## amorphous InGaZnO4 with an areal OH density of 6.9 groups/nm², reaction O-W(NtBu)2(NMe2)* + H2O → O-W(NtBu)2(OH)* + HNMe2 (co-reactant's ligand exchange; following O-H* + W(NtBu)2(NMe2)2 → O-W(NtBu)2(NMe2)* + HNMe2; the grafted W is bonded to one O and one OH of the surface), in-plane supercell area 1.16 nm²
transition-state theory on RPBE//r2SCAN+rVV10 results
remark: r2SCAN+rVV10 missed its lab check on barriers; a higher saddle may lie on the way; one patch of a glass that a learned potential made
log10 of the rate of crossing the barrier in s⁻¹ (from the gas at 1 Torr, per free site, 200 °C): -10.1
log10 of the rate of crossing the barrier in s⁻¹ (from the gas at 1 Torr, per free site, 300 °C): -8.1
log10 of the rate of crossing the barrier in s⁻¹ (from the gas at 1 Torr, per free site, 400 °C): -6.7
log10 of the rate constant of crossing the barrier in s⁻¹ (from the adsorbed state, 100 °C): -5.2
log10 of the rate constant of crossing the barrier in s⁻¹ (from the adsorbed state, 200 °C): -1.5
log10 of the rate constant of crossing the barrier in s⁻¹ (from the adsorbed state, 300 °C): 0.9